Simulation summary

Cu1 Ga4 Li3 S8 in P-4, No. 81 | r²SCAN | shear modulus G: 28 GPa | Young's modulus (Y): 72 GPa
Ge2 Li4 Mg1 Se6 Te1 in Cc, No. 9 | derived from HSE06, and from the study of doping limits (r²SCAN, against HSE06's band edges) | width of the Fermi-level window between the doping limits: 0.88 eV
Co15 Cr1 F16 O24 Te8 in P1, No. 1 | r²SCAN+U | magnetization M: 0.0 μB per atom
platinum, nonmagnetic calculation | r²SCAN | density: 21.19 g/cm³ | cohesive energy (E_coh): 5.68 eV atom⁻¹ | DOS at the Fermi level: 1.916 per eV per atom [experiment: Pt (Fm-3m): cohesive energy = 5.6 eV per atom (heat of sublimation); Pt (cubic, Fm-3m): density = 21.4 g/cm³]
As2 Ba1 Co1 Ir1 in P4/nmm, No. 129 | r²SCAN | shear modulus G: 46 GPa | Young's modulus (Y): 118 GPa
Al1 O6 Sc3 in R-3, No. 148, (21-31) facet | r²SCAN | Ead (intact H2, r2SCAN): -0.25 eV
Ge1 S8 Ta4 in P63/mmc, No. 194 | r²SCAN+rVV10 | volume: 20 A^3/atom
Li4Zn2GaNbS8 in P-42m | r²SCAN | magnetization M: 0.0 μB per atom
O12 Rh1 Sc7 in C2/c, No. 15, (1 0 1) facet | r²SCAN | γ_surf: 1.5 J m⁻²
Hf4 Se1 Si5 in Cmcm, No. 63 | r²SCAN | formation energy: -0.8 eV atom⁻¹
Ce1 Sb2 Sc1 in Fd-3m, No. 227 | r²SCAN | formation energy: -1.2 eV atom⁻¹
N4 Ti5 in I4/m, No. 87 | GGA-PBEsol | volume: 10 A^3/atom
ScPtGa in Pnma | r²SCAN | magnetization M: 0.0 μB per atom
Mo1 O3 Tl1 in Pm-3m, No. 221 | r²SCAN+rVV10 | shear modulus G: 112 GPa | Young's modulus (Y): 286 GPa
Hg1 Mg30 Se32 Zn1 in Pm-3m, No. 221 | r²SCAN+rVV10 | volume: 20 A^3/atom
B1 C1 La2 in C2/m, No. 12 | r²SCAN | density: 5.15 g/cm³ | signed distance to the hull of all other phases (positive above): 6 meV/atom | cohesive energy (E_coh): 5.82 eV atom⁻¹ | DOS at the Fermi level: 0.63 per eV per atom
Cd30 Mo1 Na1 Se8 Te24 in Cmm2, No. 35 | r²SCAN+rVV10 | bulk modulus K: 43 GPa
Ag1 Cu2 Ta1 Te4 in P-42m, No. 111, H interstitial | r²SCAN, against HSE06's band edges | donor ionisation energy (EC − ED): 1.23 eV | acceptor level above the VBM: 0.91 eV | deepest defect level measured from the nearest band edge: 0.82 eV | E_f(H_i⁺, EF = E_VBM): 1.36 eV
B8 Cu16 Ga6 S32 Zn1 Zr1 in P1, No. 1 | r²SCANh | calculated electronic band gap: 1.3 eV
Eu1 La1 N3 in Cmcm, No. 63, (2 0 1) facet | r²SCAN | γ_surf: 0.8 J m⁻²
TlCu2Te2 in P-3m1, (0001) surface, slab: large | r²SCAN | Ead of H using r²SCAN: 0.34 eV
C3 N1 Re6 in P-6m2, No. 187, nonmagnetic calculation | r²SCAN | formation energy: 0.0 eV atom⁻¹
Ba1 Cu1 La1 O6 Ti1 in P4/mmm, No. 123 | r²SCAN | volume: 12 A^3/atom
TcZn3In8Sn4Sb16 in P-4m2 | r²SCAN+rVV10 | magnetization M: 0.0 μB per atom
Mn4FeGeB2 in I4/mcm | r²SCAN | bulk modulus K: 154 GPa
discandium carbide in P-3m1, No. 164, transition: Néel | r²SCAN linear response, Monte Carlo | AFM transition temperature T_N from linear-response Jij: 128 K
Al1 As1 Be1 Cs2 O8 Ti1 in Pc, No. 7 | HSE | calculated min. direct gap: 5.15 eV | density: 3.83 g/cm³
NaCu9 in P4/nmm | r²SCAN+rVV10 | volume: 14 A^3/atom
Al2 Rh1 Zn1 in P63mc, No. 186 | r²SCAN | formation energy: -0.6 eV atom⁻¹
As1 Cd1 Li1 S3 Sr3 in R3m, No. 160 | an optimally tuned hybrid with spin-orbit coupling | calculated electronic band gap: 2.2 eV
Cu2 Li1 Se4 Ta1 in P-42m, No. 111, Hf at the Ta position | r²SCAN, against HSE06's band edges | acceptor transition level of the dopant relative to the valence-band maximum: 0.15 eV | deepest defect level measured from the nearest band edge: 0.15 eV
dipotassium disulfide in P-62m, No. 189 | r²SCAN+rVV10 | calculated electronic band gap: 1.7 eV